First-principles data

r2SCAN+rVV10 with HSE06 band edges gives Fm-3m PbSe(100) on P-43m Cu3TaTe4(100) a valence band discontinuity ΔE_v (positive if higher in the film) of 0.649 eV and a conduction band discontinuity ΔE_c (positive if higher in the film) of -0.673 eV.
r2SCAN+rVV10 with HSE06 band edges predicts that the P3̄m1 HfS₂(0001)/P6₃/mmc MoTe₂(0001) heterojunction, fit 2 has a valence band discontinuity ΔE_v (positive if higher in the film) of -1.04 eV and a conduction band discontinuity ΔE_c (positive if higher in the film) of -0.406 eV.
r2SCAN+rVV10 with HSE06 band edges gives F-43m BeSe(110) on P63/mmc MoSe2(0001), fit 2 a valence band discontinuity ΔE_v (positive if higher in the film) of -1.10 eV and a conduction band discontinuity ΔE_c (positive if higher in the film) of 0.835 eV.
r2SCAN+rVV10 with HSE06 band edges gives the I4̄2d MgGeP₂(001)/C2/m Al₂O₃(100) heterojunction a valence band discontinuity ΔE_v (positive if higher in the film) of 2.77 eV and a conduction band discontinuity ΔE_c (positive if higher in the film) of -1.78 eV.